Computed values

| Formula | Symmetry | Case | Functional | Remark | Result |
|---|---|---|---|---|---|
| LaMgAg2In2 | P-3m1 | on the lattice of SrMgAg2In2 | HISS | - | electronic density of states near the Fermi level (within about 0.2 eV) 0.505 states/eV per atom |
| Ni3In2Ge | P6/mmm | under biaxial strain of -0.8% in the (11-20) plane | PBEsol | without LO-TO splitting | highest phonon wavenumber at q = 0 (without LO–TO splitting) 311 cm-1 |